First-principles data

At the DFT (r2SCAN) level, titanium interstitial in amorphous Ti42Si8N50 (relaxation started from the biggest holes in the network, averaged over sites) (remark: a learned potential made the glass) shows a net Bader charge on Ti at the saddle point of the lowest-barrier jump of 1.60 e, a Bader volume of Ti at the saddle point of the lowest-barrier hop of 10.2 Å3, a Ti magmom at the transition state of the easiest hop of 0.1 Bohr magnetons and a first-neighbor distance of Ti at the saddle of the hop with the lowest activation energy of 1.95 Å.
According to ωB97M-V//ωB97X-D3(BJ), the dipolar dissociation (DD) channel e⁻ + W(CO)2(NO) → [NO]⁻ + [W(CO)2]⁺ + e⁻ (gas phase) (remark: not checked against measurements; unsure, as CCSD(T) disagrees; a ground state's spin is unsure) has a 0 K thermochemical limit for the reaction of 9.94 eV.
At the detailed balance with unit sticking on r²SCAN+rVV10//rev-vdW-DF2 level, N(CH3)3 adsorbed on Mo(110) (remark: the same calculation in rev-vdW-DF2 missed its lab check on binding energies) shows a lg(k_des/s⁻¹) at T = 200 °C of 3.1, a lg(k_des/s⁻¹) at T = 300 °C of 5.4 and a lg(k_des/s⁻¹) at T = 400 °C of 7.0.
According to harmonic transition-state theory on r²SCAN+rVV10//rev-vdW-DF2, dissociation of adsorbed CH3N into CH2N* and H* on Si-terminated NiSi2(111) (remark: the same calculation in rev-vdW-DF2 missed its lab check on barriers) has a log₁₀ of the forward rate constant k_f (s⁻¹) at 200 °C of 10.1, a log₁₀ of the forward rate constant k_f (s⁻¹) at 300 °C of 10.6, a log₁₀ of the forward rate constant k_f (s⁻¹) at 400 °C of 11.0 and a log₁₀(k_−1/s⁻¹), reverse step, per site with θ = 1 for each reacting adsorbate, T = 300 °C of 6.3.